{"compound": "RuWV4", "space_group": "P4/mmm, no. 123", "method": "PBEsol", "density of states within about 0.2 eV of the Fermi energy [states/eV per atom]": 0.569, "modulus of rigidity (Hill average) [GPa]": 92.61, "E_VRH [GPa]": 247.0, "C11 [GPa]": 416.4, "C12 [GPa]": 166.8, "C13 [GPa]": 160.6}
{"compound": "Rh2SrB2(010) slab", "space_group": "Fddd, no. 70", "system": "7.0 Å film", "method": "r²SCAN", "E_vac − E_F [eV]": 3.76}
{"compound": "AuInTe2", "space_group": "Pccm", "system": "sheet, 1 layer", "method": "r2SCAN+rVV10", "cleaving energy [J m-2]": 0.32}
{"compound": "Ga2BP3", "space_group": "Cm", "system": "(010) surface, 16.3 Å film", "method": "r²SCAN", "ionization potential (IP) [eV]": 5.35}
{"compound": "Ca2MgAg3", "space_group": "P-3m1", "system": "Na substituting for Ca (site 2 of 3), 1 in 12", "method": "PBEsol", "ΔE_sub [eV]": 0.92}
{"compound": "WSeTe", "space_group": "Pmmn", "method": "r2SCAN+rVV10", "lattice constant a [Å]": 3.419, "b [Å]": 13.87, "c [Å]": 5.917, "mass density [g/cm^3]": 9.243, "mean nearest-neighbour (NN) spacing [Å]": 2.594, "avg. interlayer spacing [Å]": 6.934}
{"compound": "MoW7Nb2Ta2", "space_group": "P3m1, no. 156", "system": "Hf_Nb (14-fold site), 1 in 6", "method": "PBEsol", "ΔE_sub [eV]": 0.38}
{"compound": "Cs2SeS2", "space_group": "Cmc21, no. 36", "system": "Cl_S, 1 in 12", "method": "r²SCAN", "calculated electronic gap between occupied and empty levels [eV]": 0.589}
{"compound": "PtCoW2", "space_group": "I4/mmm, no. 139", "system": "neutral Co_W, 36-atom cell", "method": "r2SCAN+rVV10", "density of states within about 0.4 eV of the Fermi energy [states/eV per atom]": 0.621, "degree of spin polarisation around E_F [%]": 15.78, "net magnetic moment of the simulation cell (spin only) [μB]": 9.172, "highest spin magnetic moment among all atomic sites [μB]": 1.823}
{"compound": "TiCoGe", "space_group": "P63mc", "system": "(10-10) surface, 10.3 Å film", "method": "LDA", "remark": "doubtful: it includes the strain energy of another functional's geometry", "surface energy σ [J m-2]": 2.84}
{"compound": "Zr3NiCu2Al3", "space_group": "P-62m", "method": "PBEsol", "density of states within about 0.2 eV of the Fermi energy [states/eV per atom]": 0.524, "modulus of rigidity (Hill average) [GPa]": 76.86, "E_VRH [GPa]": 194.4, "C11 [GPa]": 223.5, "C12 [GPa]": 85.10, "C13 [GPa]": 106.6}
{"compound": "FeTlK2O4", "space_group": "I-4, no. 82", "method": "BLYP", "remark": "not the ground state", "highest spin magnetic moment among all atomic sites [μB]": 3.831}
{"compound": "Sn2Pt2SSe7", "space_group": "P1", "system": "neutral S-on-Sn antisite, 36-atom cell", "method": "r2SCAN+rVV10", "mean outward relaxation of the nearest neighbours around the defect [Å]": -0.097, "largest host-atom relaxation distance [Å]": 0.161}
{"compound": "Pd7LaAs2(100) slab", "space_group": "I4/mmm, no. 139", "system": "6.2 Å film", "method": "HSE06", "calculated bandgap energy [eV]": 0.00}
{"compound": "PdZnIn4", "space_group": "P4/mmm", "method": "SCAN+rVV10", "density of states within about 0.4 eV of the Fermi energy [states/eV per atom]": 0.312}
{"compound": "Al2CuAsSe2(100) slab", "space_group": "I-4m2, no. 119", "system": "3.9 Å film", "method": "r²SCAN", "EA [eV]": 3.68}
{"compound": "NiCo3(11-20) slab", "space_group": "R-3m, no. 166", "system": "4.9 Å film", "method": "MEAM (force field)", "surface energy σ [J m-2]": 2.03}
{"compound": "AlCo2Si2", "space_group": "P-3m1, no. 164", "method": "PBEsol+DMFT", "highest long-lived on-site d-electron moment in the paramagnetic (PM) phase [μB]": 0.057, "largest unscreened (instantaneous) d-shell local moment [μB]": 1.284}
{"compound": "VNb2TaO8", "space_group": "Imm2", "method": "r²SCAN", "remark": "not the ground state", "average volume per atom [A^3/atom]": 11.5}
{"compound": "Mg7Au", "space_group": "Fm-3m", "method": "LAK", "remark": "doubtful", "density of states within about 0.4 eV of the Fermi energy [states/eV per atom]": 0.444}
{"compound": "MgScIrPt", "space_group": "P4mm", "system": "neutral Ir vacancy, 32-atom cell", "method": "r²SCAN", "density of states within about 0.4 eV of the Fermi energy [states/eV per atom]": 0.285}
{"compound": "YCd2BiO6", "space_group": "R3", "system": "neutral Bi vacancy, 40-atom cell, from the pure elements", "method": "HSE06", "remark": "doubtful: it includes the strain energy of another functional's geometry", "formation enthalpy [eV]": 11.37}
{"compound": "SrZn2F6", "space_group": "C2/m", "method": "HSE06", "calculated bandgap energy [eV]": 6.89}
{"compound": "protactinium(IV) chloride(001) slab", "space_group": "I41/amd, no. 141", "system": "11.2 Å film", "method": "PBEsol", "remark": "doubtful", "E_vac − E_F [eV]": 4.51}